Simulation summary

formula & symmetry & system & method & result \\
\hline
ordered PtSe$_{0.5}$S$_{0.5}$ & P4/mmm, tetragonal & - & GFN1-xTB (tight binding) & average DOS within approximately ±0.4 eV of the Fermi level 0.641 states/eV per atom; E$_{mix}$ (ref. PtS and PtSe, both Fm$\bar{3}$m) 8.909 meV atom⁻¹ \\
Sr$_3$TiFe$_2$O$_9$ & P$\bar{3}$m1, trigonal & neutral O vacancy (next to 1 Fe and 1 Ti), 45-atom host supercell & PBEsol & average DOS within approximately ±0.4 eV of the Fermi level 0.258 states/eV per atom; spin polarization P close to the Fermi level -33.78 %; total spin moment per cell 20.01 μB; maximum local spin moment 2.814 μB \\
Ge$_2$BiInTe$_5$ & P3m1, trigonal & - & r2SCAN & average DOS within approximately ±0.4 eV of the Fermi level 0.276 states/eV per atom \\
Ga$_8$TaTe$_7$ & Pm, monoclinic & mid pair & SCAN+rVV10 & average DOS within approximately ±0.4 eV of the Fermi level 0.294 states/eV per atom \\